Simulation summary

At the r2SCAN meta-GGA level, monoclinic BiZnAg (#12) (+2.4% equibiaxial strain in (010), other strain components zero) shows an average nearest-neighbour interatomic distance of 2.773 Å, a shortest center-to-vertex distance in the Bi coordination polyhedron of 2.884 Å and a longest Bi–X distance (X = first-shell neighbor) of 4.056 Å. According to r2SCAN meta-GGA, cubic Ir6Y2B (#225) (+2% equibiaxial strain in (001), other strain components zero) has an average nearest-neighbour interatomic distance of 2.320 Å, a shortest center-to-vertex distance in the B coordination polyhedron of 2.129 Å and a longest B–X distance (X = first-shell neighbor) of 2.158 Å. According to r2SCAN meta-GGA, a sheet of MoTe2 (+1.6% biaxial strain in its plane) has an average nearest-neighbour interatomic distance of 2.747 Å, a thickness d from the bottommost to the topmost atom of 4.062 Å, a shortest center-to-vertex distance in the Te coordination polyhedron of 2.701 Å and a longest Te–X distance (X = first-shell neighbor) of 2.863 Å. According to HSE06 hybrid DFT, orthorhombic Ga2BPAs2 (#44) (+3% equibiaxial strain in (001), other strain components zero) has an average nearest-neighbour interatomic distance of 2.222 Å, a shortest center-to-vertex distance in the B coordination polyhedron of 2.114 Å and a longest B–X distance (X = first-shell neighbor) of 2.185 Å. At the r2SCAN meta-GGA level, monoclinic Ga5In3As7Sb (#6) (cell parameters taken from In3Ga5P7Sb) shows an average nearest-neighbour interatomic distance of 2.436 Å and an average of the 4 shortest interatomic distances from the As site of 2.453 Å. According to r2SCAN+D3(BJ), rhombohedral As4Te3 (#166) (cell parameters taken from As4Se3) has an average nearest-neighbour interatomic distance of 2.706 Å and a mean radius of the first coordination shell around the tellurium site of 2.818 Å. At the r2SCAN meta-GGA level, trigonal WAlInO6 (#163) (+2.4% equibiaxial strain in (11-20), other strain components zero) shows an average nearest-neighbour interatomic distance of 1.952 Å, a shortest center-to-vertex distance in the O coordination polyhedron of 1.907 Å and a longest O–X distance (X = first-shell neighbor) of 1.941 Å. At the r2SCAN meta-GGA level, PtGe (P63/mmc) (on the lattice of ZrGe) shows an average nearest-neighbour interatomic distance of 2.783 Å and an average of the 6 shortest interatomic distances from the Pt site of 2.783 Å. At the DFT (PBEsol) level, Sr2CrSbO6 (C2/m) (spins up-up-down) shows an average nearest-neighbour interatomic distance of 2.084 Å. According to r2SCAN meta-GGA, trigonal Ti2PbSr3O9 (#164) (cell parameters taken from Sr3PbSn2O9) has an average nearest-neighbour interatomic distance of 2.165 Å and an average of the 6 shortest interatomic distances from the Ti site of 2.005 Å. According to r2SCAN meta-GGA, orthorhombic Ag3Au2 (#71) (+5.4% shear deformation between [010] and [100]) has an average nearest-neighbour interatomic distance of 2.856 Å and a longest Ag–X distance (X = first-shell neighbor) of 2.976 Å. At the HSE06 hybrid DFT level, rhombohedral Al2Ga3In2As7 (#160) (cell parameters taken from In2Ga3Al2P7) shows an average nearest-neighbour interatomic distance of 2.391 Å and an average of the 4 shortest interatomic distances from the As site of 2.422 Å. According to r2SCAN meta-GGA, orthorhombic HgAgSI (#51) (+2.4% equibiaxial strain in (001), other strain components zero) has an average nearest-neighbour interatomic distance of 2.602 Å, a shortest center-to-vertex distance in the S coordination polyhedron of 2.404 Å and a longest S–X distance (X = first-shell neighbor) of 2.598 Å. At the r2SCAN meta-GGA level, tetragonal NiCo2Ta (#119) (+1.5% shear deformation between [100] and [001]) shows an average nearest-neighbour interatomic distance of 2.560 Å, a shortest center-to-vertex distance in the Ta coordination polyhedron of 2.563 Å and a longest Ta–X distance (X = first-shell neighbor) of 2.599 Å. According to r2SCAN meta-GGA, monoclinic Cd2Hg2S3Te (#8) (cell parameters taken from Hg2Zn2S3Te) has an average nearest-neighbour interatomic distance of 2.491 Å and an average of the 4 shortest interatomic distances from the Cd site of 2.563 Å. According to HSE06+D3, orthorhombic silicon disulfide (#72) (ε = +2% along [001], all other strain components zero) has an average nearest-neighbour interatomic distance of 2.134 Å, a shortest center-to-vertex distance in the S coordination polyhedron of 2.134 Å and a longest S–X distance (X = first-shell neighbor) of 2.134 Å. According to HSE06+D3, orthorhombic hafnium dichloride (#42) (cell parameters taken from TiCl2) has an average nearest-neighbour interatomic distance of 2.535 Å and an average of the 6 shortest interatomic distances from the Hf site of 2.535 Å. At the r2SCAN meta-GGA level, trigonal Sn2Sc6C (#164) (cell parameters taken from Sc6Sn2O) shows an average nearest-neighbour interatomic distance of 2.424 Å and an average of the 6 shortest interatomic distances from the C site of 2.213 Å. At the r2SCAN meta-GGA level, MgIn2SiSn2 (Ibam) (on the lattice of MgIn2GaSn2) shows an average nearest-neighbour interatomic distance of 2.912 Å and an average of the 12 shortest interatomic distances from the Si site of 3.129 Å. At the r2SCAN meta-GGA level, cubic Ga4P3N (#221) (cell parameters taken from Ga4As3N) shows an average nearest-neighbour interatomic distance of 2.564 Å and an average of the 6 shortest interatomic distances from the P site of 2.564 Å. According to r2SCAN meta-GGA, V2O (P-3m1) (on the lattice of Ti2O) has an average nearest-neighbour interatomic distance of 2.139 Å and an average of the 3 shortest interatomic distances from the V site of 2.139 Å. According to HSE06 hybrid DFT, rhombohedral SnLa2SrO6 (#146) (+2% equibiaxial strain in (0001), other strain components zero) has an average nearest-neighbour interatomic distance of 2.209 Å, a shortest center-to-vertex distance in the La coordination polyhedron of 2.364 Å and a longest La–X distance (X = first-shell neighbor) of 2.628 Å. According to r2SCAN meta-GGA, monoclinic CaSr3O12 (#5) (+1.8% shear deformation between [010] and [001]) has an average nearest-neighbour interatomic distance of 1.713 Å, a shortest center-to-vertex distance in the Ca coordination polyhedron of 2.360 Å and a longest Ca–X distance (X = first-shell neighbor) of 2.420 Å. According to r2SCAN meta-GGA, an isolated sheet of SnZrSSe3 (+2% in-plane uniaxial strain perpendicular to the shortest lattice vector, other dimensions fixed) has an average nearest-neighbour interatomic distance of 2.577 Å, a thickness d from the bottommost to the topmost atom of 3.133 Å, a shortest center-to-vertex distance in the Sn coordination polyhedron of 2.590 Å and a longest Sn–X distance (X = first-shell neighbor) of 3.264 Å. At the r2SCAN meta-GGA level, In4BAs3Sb2 (R3m) (+1.5% biaxial strain in the (11-20) plane, other dimensions held) shows an average nearest-neighbour interatomic distance of 2.572 Å, a shortest center-to-vertex distance in the Sb coordination polyhedron of 2.303 Å and a longest Sb–X distance (X = first-shell neighbor) of 2.888 Å. At the HSE06 hybrid DFT level, cubic BiInCs2I6 (#225) (+3% equibiaxial strain in (111), other strain components zero) shows an average nearest-neighbour interatomic distance of 3.347 Å, a shortest center-to-vertex distance in the Bi coordination polyhedron of 3.093 Å and a longest Bi–X distance (X = first-shell neighbor) of 3.093 Å. At the r2SCAN+D3(BJ) level, monoclinic sulfur (#14) (-3.6% equibiaxial strain in (100), other strain components zero) shows an average nearest-neighbour interatomic distance of 2.001 Å, a shortest center-to-vertex distance in the S coordination polyhedron of 1.973 Å and a longest S–X distance (X = first-shell neighbor) of 2.188 Å. At the HSE06 hybrid DFT level, tetragonal PbGeSi4N8 (#82) (+3% shear deformation between [100] and [001]) shows an average nearest-neighbour interatomic distance of 1.761 Å, a shortest center-to-vertex distance in the Ge coordination polyhedron of 1.881 Å and a longest Ge–X distance (X = first-shell neighbor) of 1.911 Å. At the r2SCAN meta-GGA level, tetragonal Pd2Ta3 (#139) (+3% equibiaxial strain in (100), other strain components zero) shows an average nearest-neighbour interatomic distance of 2.788 Å, a shortest center-to-vertex distance in the Pd coordination polyhedron of 2.755 Å and a longest Pd–X distance (X = first-shell neighbor) of 3.387 Å. At the HSE06 hybrid DFT level, tetragonal Sn3SiO8 (#121) (cell parameters taken from Zr3SiO8) shows an average nearest-neighbour interatomic distance of 1.882 Å and a mean radius of the first coordination shell around the tin site of 2.106 Å. At the r2SCAN+D3(BJ) level, trigonal Sn4S5Te3 (#156) (ε = +2% along [1-100], all other strain components zero) shows an average nearest-neighbour interatomic distance of 2.709 Å, a shortest center-to-vertex distance in the Sn coordination polyhedron of 2.612 Å and a longest Sn–X distance (X = first-shell neighbor) of 2.906 Å. According to DFT (PBEsol), MnHfF6 (Fm-3m) (spins up-up-down-down) has an average nearest-neighbour interatomic distance of 2.003 Å.